DFT results

Compound	Symmetry	Theory	Result
Mg8Mn3O11	R-3m	HSE	clamped-ion dielectric permittivity ε(∞) 3.38; optical refractive index 1.84; optical anisotropy Δn 0.017; reflectivity below the band gap 0.087; electronic contribution to the polarizability 22.7 Å³ per formula unit
α-Al2O3	R-3c	r²SCAN	F_vib including zero-point energy at 50 K 93 meV atom⁻¹; F_vib including zero-point energy at 100 K 93 meV atom⁻¹; F_vib including zero-point energy at 200 K 90 meV atom⁻¹; F_vib including zero-point energy at 298 K 83 meV atom⁻¹; F_vib including zero-point energy at 600 K 28 meV atom⁻¹; F_vib including zero-point energy at 1000 K -96 meV atom⁻¹